* amorphous InGaZnO_x (In/Ga/Zn molar ratio 4/1/1), In atom (bonded to 6 O; 3.58 Å from the defect) at interstitial H (charge -1; as H on metal; nearest metals In at 1.9 Å, In at 2.0 Å, Ga at 2.8 Å, In at 3.0 Å and In at 3.1 Å): r2SCAN (remark: not checked against measurements; a learned potential made the glass; usually not the lowest form at this charge; without the cell's charged background, about 0.2 eV higher per unit of positive charge; with the core hole its sign may differ) initial-state In 1s binding-energy shift (relative to its element's mean in the defect-free film) -0.29 eV, initial-state In 1s binding-energy shift (relative to the same atom without the defect) -0.30 eV
* Si(110) slab with the remaining surface sites capped by H atoms, reaction SiF4(g) → SiF3* + F* (dissociative adsorption) at two bonded surface atoms (bare Si and bare Si), simulation cell of area 1.25 nm²: HSE06-D3(BJ)//r2SCAN+rVV10 with a ωB97M-V cluster correction (remark: r2SCAN+rVV10 missed its lab check on barriers) activation barrier (from the adsorbed state) 0.47 eV, transition-state energy (relative to the separated reactants) 0.19 eV, reverse barrier 2.11 eV, overall barrier (largest rise from any state to a later one) 0.47 eV
* step NH(ad) + O(ad) → OH(ad) + N(ad) on the Si termination of IrSi(011) (axis convention b < a < c): harmonic transition-state theory on RPBE//rev-vdW-DF2 log10 of the forward rate constant in s⁻¹ (200 °C, per site at unit coverages) 12.5, log10 of the forward rate constant in s⁻¹ (300 °C, per site at unit coverages) 12.6, log10 of the forward rate constant in s⁻¹ (400 °C, per site at unit coverages) 12.6, log10 of the backward rate constant in s⁻¹ (300 °C, per site at unit coverages) 8.3
* thermal ALD of MoSi2 on Si-terminated hexagonal MoSi2(10-11) from MoO2Cl2, then SiCl4, then H2, doses: 10 Pa for 2 s then 100 Pa for 10 s then 100 Pa for 10 s, with 5 s purges: a mean-field microkinetic model on RPBE//rev-vdW-DF2 (worse than guessing on published processes) (remark: this model missed its lab check; some by-products' volatility is assumed; saturation is unsure, as dense layers rebuild the surface; no growth of MoSi2, with solid SiO2 favoured; that may be false, as this functional puts deposition too far uphill) net Mo growth per cycle (400 °C) 0.00 atoms/nm², net Si growth per cycle (400 °C) 0.00 atoms/nm²
* the gas-phase reaction TiCl3(NHiPr) → TiHCl3 + HN=CMe2: transition-state theory on ωB97M(2)//PBE0-D3(BJ) (remark: not checked against measurements; the saddle lies below the separated products) log10 of the high-pressure rate constant in s⁻¹ (200 °C) -6.9, log10 of the high-pressure rate constant in s⁻¹ (300 °C) -3.3, log10 of the high-pressure rate constant in s⁻¹ (400 °C) -0.8
* pristine TiN(100), reaction Mo(MeCp)(CO)2(NO) → O* + C8H7MoNO2* (Mo(MeCp)(CO)2(NO) = dicarbonyl(methylcyclopentadienyl)(nitrosyl)molybdenum), supercell area of 1.16 nm²: r2SCAN+rVV10 Bader charge of the reacting Ti atom at the transition state 2.00 e, Bader charge of the reacting N atom at the transition state -0.88 e, Bader charge of the reacting O atom at the transition state -0.86 e
* CH₂CCCH adsorbed on the Rh (211) facet: r2SCAN+rVV10//rev-vdW-DF2 (remark: the same calculation in rev-vdW-DF2 missed its lab check; the slab's lower magnetic state isn't used) formation energy (against CH4(g) and H2(g)) 3.89 eV
* unsupported 5-cation-layer (111) slab cleaved from ferroelectric o-ZrO₂ (Pca21), bulk polarization along c, 1×2 supercell, F⁻ bound to the positive termination and F in place of O on the negative one, 3 of each per 92 Å² cell: r2SCAN+rVV10 (remark: not checked against measurements; the k-mesh can miss a band edge) ionisation energy (polarization's positive face) 6.97 eV, ionisation energy (polarization's negative face) 6.59 eV, electron affinity (polarization's positive face) 2.96 eV, electron affinity (polarization's negative face) 2.58 eV, theoretical band gap (counting any surface states) 4.01 eV
* melt-quenched amorphous InGaZnO₄ (quench rate 270 K/ps), O atom (bonded to 2 Ga and 1 Zn; 2.85 Å from the defect) at interstitial H (charge +1; as a hydroxyl; nearest metals Ga at 2.4 Å, Zn at 2.6 Å, Ga at 2.6 Å, In at 2.7 Å and In at 2.7 Å): r2SCAN (remark: not checked against measurements; a learned potential made the glass; without the cell's charged background, about 0.2 eV higher per unit of positive charge; with the core hole its sign may differ) initial-state O 1s binding-energy shift (relative to its element's mean in the defect-free film) -0.19 eV, initial-state O 1s binding-energy shift (relative to the same atom without the defect) 0.38 eV
* SiH(CH3)2 adsorbed on Mo(110): rev-vdW-DF2 net Bader charge on the adsorbate -0.35 e, work function change on adsorption (one adsorbate per 1.12 nm²) -0.52 eV, highest harmonic wavenumber of the adsorbate 3031 cm-1
* N on O's site in amorphous In-Ga-Zn oxide (In:Ga:Zn = 3:1:1), at an O site originally bonded to In at 2.10 Å, In at 2.18 Å, In at 2.23 Å, In at 2.40 Å: HSE06 (relaxed in HSE06) (remark: a learned potential made the glass; not checked against measurements, and a related check on crystals missed; one site in one model) transition level above valence band (+1/-1) 1.22 eV
* Ti₅Si₃ (titanium silicide) (P6₃/mcm, #193), cobalt-for-titanium substitution, energetically preferred site among the inequivalent ones: PBEsol on r2SCAN geometries magnetic moment of Co 0.0 μB